Simulation summary

* LiGaSSe (space group R3m): HSE06+D3(BJ) computed band gap 0.38 eV
* ScLiFr2Br2Cl4 (space group I4/mmm): PET-MAD-S 1.6 (machine-learned potential) shear modulus (Hill average) 12.47 GPa, Young's modulus (Hill average) 31.93 GPa, elastic constant C11 46.62 GPa, elastic constant C12 7.50 GPa, elastic constant C13 16.60 GPa, elastic constant C33 43.57 GPa
* ordered Ta0.6Nb0.4 (space group I4/mmm): r2SCAN+SOC density of states within about 0.2 eV of the Fermi level 1.423 states/eV per atom
* Bi2ZrCa (space group R-3m), +1.2% uniaxial strain along [1-100]: r2SCAN density of states within about 0.2 eV of the Fermi level 0.216 states/eV per atom, mean Fermi velocity 5.503 10⁵ m/s, energy relative to the unstrained cell 0.799 meV/atom, uniaxial stress, positive in tension 0.715 GPa
* Pb6SSeTe4 (space group P3m1): rVV10 energy of formation -0.47 eV/atom
* PdYP (space group P6_3/mmc), +1% biaxial strain in the (0001) plane: HSE06 energy relative to the unstrained cell 3.652 meV/atom, mean in-plane stress, positive in tension 3.053 GPa
* AlZnCuTi (space group F-43m): AM05 density of states within about 0.2 eV of the Fermi level 0.583 states/eV per atom, mean Fermi velocity 3.113 10⁵ m/s
* SnNi2Sb (space group P-6m2): HISS+SOC volume 16.6 Å³/atom
* SnCdK2S4 (space group I-42m), at 3 GPa: r2SCAN volume 23.5 Å³/atom
* SnAg2CdTe4 (space group I-42m): r2SCAN volume 34.0 Å³/atom
* Ni3Hf5 (space group P4/mmm): PBEsol energy of formation -0.33 eV/atom
* NiAs-type scandium monotelluride (space group P6_3/mmc), +2% biaxial strain in the (11-20) plane, other dimensions held: r2SCAN mean distance to the nearest neighbour 2.985 Å, shortest distance from Sc to its first shell of neighbours 2.985 Å, longest distance from Sc to its first shell of neighbours 2.998 Å